DFT results

amorphous InGaZnO4 of low density (5.53 g/cm³), O atom (bonded to 2 In and 1 Ga; 3.16 Å from the defect) at an O vacancy holding one H (charge +1; as H on metal; the missing O was bonded to 2 In and 1 Ga; nearest metals In at 2.0 Å, In at 2.2 Å, Ga at 2.9 Å, Ga at 3.1 Å and Zn at 3.2 Å)
functional: r2SCAN
remark: not checked against measurements; a learned potential made the glass; without the cell's charged background, about 0.2 eV higher per unit of positive charge; with the core hole its sign may differ
initial-state ΔBE(O 1s) vs. the O mean in the defect-free film: -0.18 eV
ΔEB(O 1s, initial state) with respect to the same site in the defect-free cell: 0.20 eV